Computed values

With DFT-r2SCAN, we obtain for Ba2F4MoO3 in Cc (remark: without LO-TO splitting) a highest phonon wavenumber at q = 0 (without LO–TO splitting) of 948 cm^-1. Calculations on Ba2InIrO6 in C2/m with DFT-r2SCAN (remark: has imaginary modes; without LO-TO splitting) yield a highest phonon wavenumber at q = 0 (without LO–TO splitting) of 769 cm^-1.